Sc2HgSe2Te2 (R3m) was studied in MACE-MPA-0 (machine-learned potential) (remark: doubtful: it includes the strain energy of another functional's geometry), where its E_form equals -0.85 eV per atom.

TiO2-II (Pbcn) was studied in PBEsol, where its E_form equals -3.15 eV per atom. In the lab, TiO2 (phase not stated) shows a formation enthalpy of -944.7 kJ/mol, or -3.264 eV/atom (298 K).

Within PBE, WMoO6 (tungsten molybdenum oxide) (Pmma) is found to have an E_form of -2.06 eV per atom.

AlN (Fm-3m) was studied in PBEsol, where its E_form equals -1.42 eV per atom. Experimentally, AlN (P63mc) has a formation enthalpy of -76.1 kcal/mol, or -1.65 eV/atom (298 K, dissociation pressure).

alpha-SnO (P4/nmm) (started as P4/nmm) was studied in r²SCAN (remark: doubtful: it includes the strain energy of another functional's geometry), where its E_form equals -1.43 eV per atom. Experiment gives SnO (P4/nmm) a formation enthalpy of -285.8 kJ/mol (romarchite).

Within r²SCAN, the Ta-W-Ni compound TaWNi6 (P-6m2) is found to have an E_form of -0.16 eV per atom.

Cd4S3Se (R-3m) was studied in PET-OMAD-S (machine-learned potential), where its E_form equals -0.52 eV per atom.

the La-Mg-Cd compound La2Mg3Cd5 (Amm2) was studied in MS2 (remark: doubtful: it includes the strain energy of another functional's geometry), where its E_form equals -0.19 eV per atom.

Within rSCAN, CuCrTe2 (copper chromium telluride) (P-3m1) (remark: doubtful: it includes the strain energy of another functional's geometry) is found to have an E_form of -0.20 eV per atom.

Within LDA, InGaAlAs3 (indium gallium aluminum arsenide) (Imm2) is found to have an E_form of -0.33 eV per atom.

Within r²SCAN, β-pyrochlore RbOs2O6 (remark: doubtful: it includes the strain energy of another functional's geometry) is found to have an E_form of -1.28 eV per atom.

Sn3P2 (tin phosphide) (Pn-3m) was studied in PBEsol, where its E_form equals 0.25 eV per atom.

InSn (P63/mmc) was studied in PBEsol, where its E_form equals 0.07 eV per atom.

V2Mo3Ge2Si (Ibam) was studied in PBE, where its E_form equals -0.31 eV per atom.

Sc3InN4 (scandium indium nitride) (Pmmm) was studied in PBEsol, where its E_form equals -1.47 eV per atom.

HfTaNbC3 (hafnium tantalum niobium carbide) (P-3m1) (ordered P-3m1 structure with 33% unlike-atom pairs) was studied in LAK (remark: doubtful: it includes the strain energy of another functional's geometry), where its E_form equals -0.78 eV per atom.

Within PBE, NbSi3C4 (P3m1) is found to have an E_form of -0.10 eV per atom.

Within LDA, HgSnAsBi (R3m) is found to have an E_form of 0.17 eV per atom.

PdNiSi (palladium nickel silicide) (F-43m) was studied in PBE, where its E_form equals -0.17 eV per atom.

Cd5S4Se (R3m) was studied in PBE+D3 (remark: doubtful: it includes the strain energy of another functional's geometry), where its E_form equals -0.69 eV per atom.

Hf3ZrCN3 (Amm2) was studied in PBE, where its E_form equals -1.55 eV per atom.

CaHf2W2S6 (calcium hafnium tungsten sulfide) (P4/mmm) was studied in revPBE (remark: doubtful: it includes the strain energy of another functional's geometry), where its E_form equals -0.88 eV per atom.

Ir2Ni2GeSi (P-6m2) was studied in PBEsol (remark: doubtful: it includes the strain energy of another functional's geometry), where its E_form equals -0.34 eV per atom.

NbMnN (niobium manganese nitride) (I4_1md) was studied in PET-OMat-S (machine-learned potential) (remark: doubtful: it relaxed to a cell whose proportions differ from the given one's by over 8%), where its E_form equals -0.43 eV per atom.